| Formula | Space group | Method | Result |
|---|---|---|---|
| KMoCl6 | Cm | r2SCAN+U+rVV10 | potassium 3p occupation number per atom 6.0; centre of gravity of the occupied K 3p states with respect to the top of the valence band -11.79 eV; molybdenum 4d occupation number per atom 4.4; chlorine 3p occupation number per atom 5.3; centre of gravity of the occupied Cl 3p states with respect to the top of the valence band -1.90 eV |
| YZnInS3 | Cmcm | r²SCAN | average QTAIM charge of Y 2.02 e; average QTAIM charge of Zn 0.84 e; average QTAIM charge of In 0.74 e; average QTAIM charge of S -1.20 e |